Simulation summary

Formula & Space group & Case & Functional & Remark & Result & expt. \\
\hline
Li2Mg3As2S & P4/mmm & - & PET-OMAD-S (machine-learned potential) & - & G_Hill 25.77 GPa; VRH Young's modulus 66.74 GPa; elastic stiffness coefficient c11 85.19 GPa; elastic stiffness coefficient c12 51.79 GPa; elastic stiffness coefficient c13 28.99 GPa; elastic stiffness coefficient c33 98.45 GPa & - \\
In2Ga2SbAs3 & R3m & - & r2SCAN+SOC & doubtful: it includes the strain energy of another functional's geometry & formation enthalpy -0.31 eV per atom & - \\
NbWCN & Pmn21 & - & LDA & - & N(E) within ~0.4 eV of EF 0.141 states/eV per atom; ΔE relative to the Cm configuration -10.36 meV per atom & - \\
Ge2Si3C5 & R3m & - & r2SCAN & - & volume 11.5 Å3/atom & - \\
FeSb2 & Fmmm & - & MACE-MPA-0 (machine-learned potential) & not the ground state & formation enthalpy 0.16 eV per atom & FeSb2 (Pnnm): formation enthalpy -15.1 kJ/mol, or -0.0522 eV/atom (298 K) \\
CoNiGeSi & Pmmm & at 6 GPa & MACE-MPA-0 (machine-learned potential) & - & volume 11.3 Å3/atom & - \\
HgMnS2 & P3m1 & - & MACE-MPA-0 (machine-learned potential) & - & elastic stiffness coefficient c44 12.91 GPa & - \\
HfNiSi & F-43m & biaxial ε∥ = -1.5%, (001) plane & PW91 & without LO-TO splitting & highest-frequency Γ mode without LO–TO splitting 321 cm^-1 & - \\